bare TiN(100) surface, Si atom (in Cl2HSi; bonded to H and 2 Cl, and to Ti of the surface) of reacted SiHCl3 (split into Cl2HSi (on Ti) and Cl (on Ti)), coverage 0.86 per nm² / r2SCAN on r2SCAN+rVV10 geometries (remark: other products may be lower) / Bader charge of Si (ground state) 1.53 e / Bader charge of Si (with the core hole, counting its charge) 0.95 e / adsorbate's gain of Bader electrons with the core hole (which overstates the charge transfer) 0.79
gas-phase reaction Al(N(CH3)2)2(MeCp) → Al(cyclo[C(CH2)CHCHCHCH])(N(CH3)2) + HN(CH3)2 / ωB97M(2)//PBE0-D3(BJ) (remark: the same calculation in ωB97M-V missed its lab check on main-group barriers; the saddle lies below the separated products) / activation enthalpy at 298 K (one step) 143.3 kJ/mol
Ga-Zn-O in the amorphous phase (Ga:Zn at. ratio 1:1), Ga atom (with a share of the trapped electrons; neighbours O at 1.88, 1.91 and 2.00 Å; nearest metal Zn at 2.38 Å; 1.34 Å from the defect) at an O vacancy holding one H (charge -1; as H on metal; the missing O was bonded to 2 Ga and 2 Zn; nearest metals Ga at 1.3 Å, Zn at 1.8 Å, Zn at 2.1 Å, Zn at 3.2 Å and Zn at 3.4 Å) / r2SCAN meta-GGA (remark: such values missed their lab check; a learned potential made the glass; metals trap two of the electrons, and in HSE06 such forms are almost never as stable as charge +1) / quadrupole coupling C_Q of ⁷¹Ga -26.0 MHz / field-gradient asymmetry η 0.55
adsorbate-free Ru(0001), C atom (bonded to H and 2 C, and to Ru of the surface; C-C 1.44 Å, C-surface Ru 2.17 Å; one of 2 alike) of intact adsorbed PhSH, coverage 0.99 per nm² / r2SCAN on r2SCAN+rVV10 geometries (remark: at best metastable, as a reacted form is lower) / Bader charge of C (ground state) -0.06 e / Bader charge of C (with the core hole, counting its charge) -1.24 e / adsorbate's gain of Bader electrons with the core hole (which overstates the charge transfer) 0.87
isolated neutral Be–Na diatomic system, lowest electronic state found, head-on collision, by centre-of-mass energy / scalar-relativistic ωB97M-V (remark: not checked against measurements) / distance of closest approach (at 1 eV) 2.030 Å / distance of closest approach (at 3 eV) 1.668 Å / distance of closest approach (at 10 eV) 1.156 Å / distance of closest approach (at 30 eV) 0.831 Å / distance of closest approach (at 100 eV) 0.584 Å / distance of closest approach (at 300 eV) 0.3885 Å
gas-phase reaction SeCl(NCO) → SeCl + NCO / ωB97M(2)//PBE0-D3(BJ) (remark: not checked against measurements) / bond dissociation enthalpy at 298 K 248.1 kJ/mol
w-Al0.667Y0.333N with a 180° domain wall on (21-30), an IDB* with a kink every 2½ cells, whose step moves those kinks, one random arrangement of 216 sites / LDA on r2SCAN+rVV10 geometries (remark: not checked against measurements) / wall energy 211 mJ/m²
acidic hydrolysis of [B(OH)3-F]⁻ at the B-F bond by H3O⁺(aq), 3 further explicit waters, etchant at 1 mol/L, dissociative path / ωB97M-V/C-PCM//B3LYP-D4 (remark: this method missed its lab check) / Gibbs energy barrier at 25 °C (largest rise from the reactants or any minimum reached first) 44.8 kJ/mol / log10 of the Eyring rate per bond in s⁻¹ (25 °C, 1 mol/L of etchant) 5.0
wurtzite GaN doped with 33.3% La on the cation sites, (0001) film at +1% biaxial strain, one quasi-random Ga32La16N48 cell, lowest unconstrained path found for polarization reversal in 48 formula units / DFT (PBEsol) (remark: not checked against measurements; the path passes a structure below both polar states) / switching barrier 23.0 meV per formula unit
RuAl in Pm-3m, interstitial N diffusion, at the highest saddle for diffusion in three dimensions, N next to 2 Ru and 2 Al / r2SCAN meta-GGA / vibrational energy ħω of N in the fixed host (lower of two modes across the path) 50 meV / vibrational energy ħω of N in the fixed host (higher of two modes across the path) 102 meV
gaseous SeO2Br, name: bromodioxoselenium / ωB97M-V without VV10//ωB97X-D3(BJ) (remark: not checked against measurements) / mean static electronic polarizability 9.36 Å³
hydroxylated α-Al2O3(0001) slab carrying 15.3 bridging OH groups per square nanometer of surface, surface O atom (bonded to H and 2 Al, and to Zr of the adsorbate; level with the adsorbate-free surface's top heavy atom) beside the adsorbed product of the step O-H* + O-Zr(NMe2)3* → (O)2Zr(NMe2)2* + HNMe2 (earlier: Zr(NMe2)4 binds at O-H and loses NMe2 as HNMe2), coverage 0.73 per nm² / PBEsol ΔSCF on r2SCAN+rVV10 geometries (remark: its lab check passed, but had no case like this; the product may have lower forms) / core-level O 1s binding energy (from the vacuum level of the adsorbate-free surface, calibrated to one measured line) 536.14 eV / core-level O 1s binding-energy shift (relative to the substrate's own line) 1.80 eV